DFT results

formula & symmetry & system & functional & work function Φ [eV] \\
\hline
Sc2Fe2RuAl & C2/m & (11-2) facet & DFT (r2SCAN) & 3.77 \\
NiRuSi2 & P21 & (101) facet, non-spin-polarized & DFT (r2SCAN) & 5.05 \\
Ti3CuAu2 & Pmma & (100) facet & DFT-PBEsol & 4.51 \\
FePt2 & I4/mmm & (001) facet & DFT (r2SCAN) & 5.08 \\
La2NiCu2 & Cmcm & (010) facet, non-spin-polarized & DFT (r2SCAN) & 2.59 \\
CrB-type HfAl & - & (041) facet & DFT (r2SCAN) & 4.42 \\
Fe3Zn2B & P4132 & (110) facet & DFT (r2SCAN) & 4.37 \\
AgAuZn2 & Fm-3m & (331) surface & DFT (r2SCAN) & 4.46 \\
OsBeSi & P3112 & (0001) surface & DFT (r2SCAN) & 4.89 \\
ordered RhIn0.5Ga0.5 & P4/mmm & (001) facet & DFT (r2SCAN) & 3.83 \\
beta-manganese monoboride & - & (110) facet & DFT (r2SCAN) & 4.50 \\
Co2RuAl3 & P-3m1 & (11-20) facet, non-spin-polarized & DFT (r2SCAN) & 4.78 \\
Ni3Ru2Al6 & Immm & (112) facet, non-spin-polarized & DFT (LDA) & 4.73 \\
Ti4WB2HTe & I4/mcm & (001) facet & DFT (r2SCAN) & 3.73 \\
Hf2N (dihafnium nitride) & Pnnm & (110) facet & DFT (r2SCAN) & 3.57 \\
ScGe2 (scandium digermanide) & Cmcm & (041) facet & DFT (r2SCAN) & 4.49 \\
Pt2Ti5N4 & P-3m1 & (0001) surface & DFT (LDA) & 4.81 \\
Pb2Sc5Hf2N6 & P63/mmc & (0001) surface & r2SCAN+rVV10 & 4.67 \\
Ti7Ir6Pt3N3 & Pm-3m & (110) facet & DFT (r2SCAN) & 4.09 \\
LaScGe & Pnma & (101) facet & DFT (r2SCAN) & 2.55 \\
CaPrGe3 & Cmcm & (010) surface & DFT (r2SCAN) & 2.22 \\
LiNbFeSi & F-43m & (110) facet, non-spin-polarized & DFT (r2SCAN) & 3.36 \\
Y2Pd & Pnma & (001) surface & DFT (r2SCAN) & 2.76 \\
V6WRu & I4/mmm & (116) surface & DFT (r2SCAN) & 4.36 \\